## Au8InGe2 (C2/m)
r²SCAN results
DOS at the Fermi level: 0.28 per eV per atom

## MoCeO$_{4}$Br (Pc)
r²SCAN+U shifted to the HSE06 gap results
static index of refraction (electronic only): 2.11
electronic dielectric constant: 4.46
index of refraction at 589 nm: 2.18
birefringence in the long-wavelength limit: 0.056
birefringence value (Δn) at λ = 589 nm: 0.064
direct absorption onset at α = 1 μm⁻¹: 2.78 eV